First-principles data

Within r2SCAN, BaSiTeO6 (space group P-31c, trigonal) is found to have a root-mean-square displacement of barium along the c axis at 298 K of 0.073 Å, a square root of the mean-square displacement (MSD) of Ba along an axis normal to c at 298 K of 0.096 Å, a root-mean-square displacement of silicon along the c axis at 298 K of 0.078 Å, a square root of the mean-square displacement (MSD) of Si along an axis normal to c at 298 K of 0.062 Å, a root-mean-square displacement of tellurium along the c axis at 298 K of 0.072 Å and a square root of the mean-square displacement (MSD) of Te along an axis normal to c at 298 K of 0.056 Å.
Within r2SCAN, Ti3O3N2 (space group Cm) is found to have a root mean square displacement (RMSD) of N along the crystallographic a axis at 298 K of 0.073 Å, an rms vibrational amplitude of N in the b direction at 298 K of 0.059 Å and a root-mean-square displacement of nitrogen along the c axis at 298 K of 0.064 Å.
Cd2P2Se6 (space group R-3, rhombohedral) was studied in r2SCAN+rVV10, where its root-mean-square displacement of cadmium along the c axis at 298 K equals 0.201 Å, its square root of the mean-square displacement (MSD) of Cd along an axis normal to c at 298 K equals 0.125 Å, its root-mean-square displacement of phosphorus along the c axis at 298 K equals 0.139 Å, its square root of the mean-square displacement (MSD) of P along an axis normal to c at 298 K equals 0.094 Å, its root-mean-square displacement of selenium along the c axis at 298 K equals 0.152 Å and its square root of the mean-square displacement (MSD) of Se along an axis normal to c at 298 K equals 0.116 Å.
CuMgScSe3 (space group Cmcm, orthorhombic) was studied in r2SCAN, where its root mean square displacement (RMSD) of Cu along the crystallographic a axis at 298 K equals 0.131 Å, its rms vibrational amplitude of Cu in the b direction at 298 K equals 0.124 Å, its root-mean-square displacement of copper along the c axis at 298 K equals 0.119 Å, its root mean square displacement (RMSD) of Mg along the crystallographic a axis at 298 K equals 0.131 Å, its rms vibrational amplitude of Mg in the b direction at 298 K equals 0.143 Å and its root-mean-square displacement of magnesium along the c axis at 298 K equals 0.182 Å.
Within r2SCAN, Y3ONS2 (space group C2/m) is found to have a root mean square displacement (RMSD) of N along the crystallographic a axis at 298 K of 0.072 Å, an rms vibrational amplitude of N in the b direction at 298 K of 0.074 Å, a root-mean-square displacement of nitrogen along the c axis at 298 K of 0.082 Å, a root mean square displacement (RMSD) of S along the crystallographic a axis at 298 K of 0.097 Å, an rms vibrational amplitude of S in the b direction at 298 K of 0.077 Å and a root-mean-square displacement of sulfur along the c axis at 298 K of 0.084 Å.
La3Ni4Ga2 (space group C2/m) was studied in r2SCAN, where its root mean square displacement (RMSD) of Ga along the crystallographic a axis at 298 K equals 0.118 Å, its rms vibrational amplitude of Ga in the b direction at 298 K equals 0.087 Å and its root-mean-square displacement of gallium along the c axis at 298 K equals 0.102 Å.
wurtz-stannite Cu2MgSiSe4 was studied in r2SCAN, where its root mean square displacement (RMSD) of Cu along the crystallographic a axis at 298 K equals 0.134 Å, its rms vibrational amplitude of Cu in the b direction at 298 K equals 0.138 Å, its root-mean-square displacement of copper along the c axis at 298 K equals 0.127 Å, its root mean square displacement (RMSD) of Mg along the crystallographic a axis at 298 K equals 0.121 Å, its rms vibrational amplitude of Mg in the b direction at 298 K equals 0.128 Å and its root-mean-square displacement of magnesium along the c axis at 298 K equals 0.122 Å.
La2O2(O2) (space group C2/m, monoclinic) was studied in r2SCAN, where its root mean square displacement (RMSD) of La along the crystallographic a axis at 298 K equals 0.067 Å, its rms vibrational amplitude of La in the b direction at 298 K equals 0.069 Å, its root-mean-square displacement of lanthanum along the c axis at 298 K equals 0.068 Å, its root mean square displacement (RMSD) of O along the crystallographic a axis at 298 K equals 0.085 Å, its rms vibrational amplitude of O in the b direction at 298 K equals 0.092 Å and its root-mean-square displacement of oxygen along the c axis at 298 K equals 0.087 Å.
SmBi2O4I (space group P4/mmm) was studied in r2SCAN, where its root-mean-square displacement of iodine along the c axis at 298 K equals 0.131 Å and its square root of the mean-square displacement (MSD) of I along an axis normal to c at 298 K equals 0.111 Å.
Within r2SCAN, Y3Mg2VS8 (space group R-3m) is found to have a root-mean-square displacement of yttrium along the c axis at 298 K of 0.104 Å, a square root of the mean-square displacement (MSD) of Y along an axis normal to c at 298 K of 0.096 Å, a root-mean-square displacement of magnesium along the c axis at 298 K of 0.097 Å, a square root of the mean-square displacement (MSD) of Mg along an axis normal to c at 298 K of 0.108 Å, a root-mean-square displacement of vanadium along the c axis at 298 K of 0.086 Å and a square root of the mean-square displacement (MSD) of V along an axis normal to c at 298 K of 0.097 Å.
Y2Zr2N3 (space group C2/m, monoclinic) was studied in r2SCAN, where its root mean square displacement (RMSD) of Y along the crystallographic a axis at 298 K equals 0.059 Å, its rms vibrational amplitude of Y in the b direction at 298 K equals 0.057 Å, its root-mean-square displacement of yttrium along the c axis at 298 K equals 0.059 Å, its root mean square displacement (RMSD) of Zr along the crystallographic a axis at 298 K equals 0.059 Å, its rms vibrational amplitude of Zr in the b direction at 298 K equals 0.058 Å and its root-mean-square displacement of zirconium along the c axis at 298 K equals 0.057 Å.
BaGa2O4 (space group Cmc21, orthorhombic) was studied in r2SCAN, where its root mean square displacement (RMSD) of Ba along the crystallographic a axis at 298 K equals 0.086 Å, its rms vibrational amplitude of Ba in the b direction at 298 K equals 0.089 Å, its root-mean-square displacement of barium along the c axis at 298 K equals 0.099 Å, its root mean square displacement (RMSD) of Ga along the crystallographic a axis at 298 K equals 0.082 Å, its rms vibrational amplitude of Ga in the b direction at 298 K equals 0.074 Å and its root-mean-square displacement of gallium along the c axis at 298 K equals 0.077 Å.